{"formula": "α-cristobalite SiO2(101) with 4.9 single silanols per nm²", "case": "reaction O-Mn(iPr-amd)* + H2O + H2O → O-Mn(OH)* + HiPr-amd + H2O (co-reactant's ligand exchange; following O-H* + Mn(iPr-amd)2 → O-Mn(iPr-amd)* + HiPr-amd; the grafted Mn is bonded to one O and one OH of the surface; iPr-amd = N,N'-diisopropylacetamidinato), 1.63 nm² cell", "xc": "transition-state theory on RPBE//r2SCAN+rVV10", "remark": "r2SCAN+rVV10 missed its lab check on barriers; a barrierless path may exist; a lower path may exist", "log₁₀ of the first-order rate constant for reaction from the adsorbed state, in s⁻¹, at 100 °C": 9.8, "log₁₀ of the first-order rate constant for reaction from the adsorbed state, in s⁻¹, at 200 °C": 10.2, "log₁₀ of the first-order rate constant for reaction from the adsorbed state, in s⁻¹, at 300 °C": 10.4, "log₁₀ of the first-order rate constant for reaction from the adsorbed state, in s⁻¹, at 400 °C": 10.6}
{"formula": "β-Si3N4(0001) surface with 6.0 NH2 groups and 6.0 NH groups per nm²", "case": "etch step (*N)2(*NH)SiH + HF(g) + H2O(g) → (*N)2(*NH)SiF + H2(g) + H2O(g) (HF replacing H, with H2O as the proton's relay), computational cell spanning 1.50 nm² in the surface plane", "xc": "transition-state theory on r2SCAN+rVV10", "remark": "this method missed its lab check on barriers; a higher saddle may lie on the way", "base-10 logarithm of the first-order rate constant in s⁻¹ for reaction of the adsorbed reactant at 25 °C": -20.5, "base-10 logarithm of the first-order rate constant in s⁻¹ for reaction of the adsorbed reactant at 250 °C": -6.2, "base-10 logarithm of the first-order rate constant in s⁻¹ for reaction of the adsorbed reactant at 600 °C": 1.4}